First-principles data

Task: estimate the r²SCAN result for S_O–Mg_Si in low quartz (O2Si) (charge 0, atom: O with 1 Si at 1.68 Å, 1 S at 1.74 Å and 1 Mg at 2.06 Å, 1.3 Å from the defect).
Answer: Bader charge of O (ground state) -1.36 e and change in the Bader charge of O (from the perfect crystal) 0.26 e